Simulation summary

* non-crystalline silicon oxycarbide containing 9 atom % C but no H (simulation cell Si₄₂C₁₀O₆₄), reaction Si-O + HBr → Si-Br + H-O of one molecule with one Si-O bond, at one 1.67 Å bond picked for a low product, with the attacked Si bonded to 4 O, and the leaving O to 2 Si at an angle of 133° to the bond: transition-state theory on r2SCAN+rVV10 (remark: not checked against measurements; the glass is a bond-switching model; may be several orders of magnitude too high; no tunnelling or back reaction) log10 of the rate constant in s⁻¹ from the pre-reaction complex at 25 °C -1.0, base-10 logarithm of the per-bond reaction rate in s⁻¹ under equilibrium with the gas phase (p = 1 bar, T = 25 °C) -1.0
* MoN (space group Pnma), vacancy-mediated migration of Au, on Mo's site, paired with a vacancy of Mo, axes b < c < a: DFT (r2SCAN) (remark: this method missed its lab check; the perfect host can distort, which makes this less sure; a structure wasn't relaxed in its final electronic state) activation energy of diffusion at a fixed vacancy concentration 2.07 eV
* hydroxylated α-Al₂O₃(0001) (15.3 bridging OH nm⁻²), reaction O-H* + Mg(EtCp)2 → O-Mg(EtCp)* + EtCpH (first ligand exchange), 1.37 nm² cell: r2SCAN+rVV10 (remark: a ligand has slipped in that state) ΔZPE of adsorption prior to reaction -0.02 eV
* amorphous phase of In-Ga-Zn-O with 1:3:6 cation stoichiometry, Ga atom (bonded to 4 O; 3.32 Å from the defect) at an O vacancy holding one H (charge +1; as H on metal; the missing O was bonded to 4 Zn; nearest metals Zn at 2.0 Å, Zn at 2.0 Å, Zn at 2.9 Å, Zn at 2.9 Å and Zn at 3.3 Å): DFT (r2SCAN) (remark: such values missed their lab check; a learned potential made the glass) C_Q (e²qQ/h) of ⁷¹Ga 17.8 MHz, asymmetry parameter of the nuclear quadrupole interaction 0.21